Calculated properties

Ba3Sn2 (space group R-3) | DFT-r2SCAN | formation energy: -0.7 eV per atom
BaMg2Sb2 (space group P-3m1) | r2SCAN+rVV10 | formation energy: -1.0 eV per atom